Computed values

Compound & Symmetry & Case & Theory & Result & expt. \\
\hline
CsLiCu$_2$Br$_4$ & No. 23 & - & HSE06 & V/N 34 A^3/atom & - \\
HfIrCuAl & F-43m & - & r2SCAN & average DOS within approximately ±0.2 eV of the Fermi level 0.567 states/eV per atom; avg. Fermi velocity v$_F$ 4.399 10⁵ m/s & - \\
Zr$_3$TiS$_4$Se$_4$ & No. 8 & - & GW (G0W0 from PBEsol) & computed energy gap 1.0 eV & - \\
lautite (CuAsS) & Pnma & (110) surface, 3.6 Å film & PBEsol & WF 5.1 eV & - \\
huntite-type DyAl$_3$B$_4$O$_{12}$ & - & - & PBEsol & lattice parameter a 9.312 Å; c lattice constant 7.210 Å & a = 9.3, c = 7.249 Å (huntite) \\
La$_2$Ni$_3$Ge & No. 187 & (11$\bar{2}$0) face, 6.1 Å thick film & PBEsol & average DOS within approximately ±0.2 eV of the Fermi level 1.155 states/eV per atom & - \\
W$_3$MoGe$_2$Si$_6$ & No. 6 & neutral silicon vacancy defect ($\mathrm{Vac_{Si}}$) (next to 4 Ge, 1 Mo, 1 Si and 4 W), 24 atoms per supercell & r2SCAN & mean outward displacement of first-shell atoms from the defect site -0.026 Å; displacement d$_{max}$ of the most displaced host atom 0.164 Å & - \\
Ti2GeN & P63/mmc & W substituting for Ti, 1 in 16 & optB86b-vdW & average DOS within approximately ±0.4 eV of the Fermi level 0.558 states/eV per atom & - \\